ordered InP0.5As0.25Sb0.25 (space group Pm); DFT (PBEsol); formation energy from the elements: -0.1 eV/atom
YInN2 (space group P4/mmm); LAK; formation energy from the elements: -0.9 eV/atom